| compound | symmetry | case | functional | remark | result |
|---|---|---|---|---|---|
| VTa<sub>2</sub>O<sub>6</sub> | P4<sub>2</sub>/mnm | Ge<sub>O</sub> defect (site 1 of 2), 1/24 substitution | Hartree-Fock | not the ground state | total spin magnetic moment of the cell 12 Bohr magnetons; largest local spin magnetic moment μ<sub>spin</sub> 2.542 Bohr magnetons |
| Au8Al | C2/m | - | HISS | - | calculated band gap 0.00 eV |
| calcium iridate | P6<sub>3</sub>22 | vanadium substituting for iridium, 1/6 substitution | DFT (PBEsol) | - | DOS near E<sub>F</sub> (about ±0.4 eV) 0.412 states/eV per atom |
| NiWSi(001) slab | Pnma | 6.9-Å-thick slab | HISS | - | DOS near E<sub>F</sub> (about ±0.2 eV) 0.353 states/eV per atom |
| PtSi<sub>2</sub>(001) slab | Pnnm | 12.5-Å-thick slab | r2SCAN+SOC | - | specific surface energy 1.40 J m⁻² |
| Ga<sub>5</sub>InN<sub>5</sub>As | Cm | Si<sub>Ga</sub> defect (site 2 of 5), 1/15 substitution | hybrid DFT (HSE06) | doubtful: it includes the strain energy of another functional's geometry | substitution energy E<sub>sub</sub> 0.13 eV |
| LaRh2P2 | Cmme | Hf substituting for La, 1 in 6 | hybrid DFT (HSE06) | - | DOS near E<sub>F</sub> (about ±0.4 eV) 0.307 states/eV per atom |
| GaCr<sub>4</sub>(110) slab | I4/m | 9.0-Å-thick slab | DFT (LDA) | - | DOS near E<sub>F</sub> (about ±0.2 eV) 0.729 states/eV per atom |
| NbTa<sub>5</sub>C<sub>6</sub> | P-3m1 | B<sub>i</sub><sup>0</sup> defect, 48-atom cell, μ<sub>i</sub> = μ<sub>i</sub>(pure element) | optB88-vdW | doubtful: it includes the strain energy of another functional's geometry | formation energy 3.68 eV |
| Y<sub>2</sub>CN<sub>2</sub>O<sub>2</sub>(11-20) slab | P-3m1 | 7.4-Å-thick slab | optB86b-vdW | - | calculated band gap 2.82 eV |
| CrAg<sub>2</sub>O<sub>2</sub>(10-10) slab | P-3m1 | 10.1-Å-thick slab | PBEsol+U | - | DOS near E<sub>F</sub> (about ±0.2 eV) 0.209 states/eV per atom; spin polarization near the Fermi level 66.03 %; largest local spin magnetic moment μ<sub>spin</sub> 2.923 Bohr magnetons |
| In<sub>5</sub>Ag | - | (010) thin film, ca. 13 Å thick | MS0 | - | E<sub>vac</sub> − E<sub>F</sub> 4.25 eV |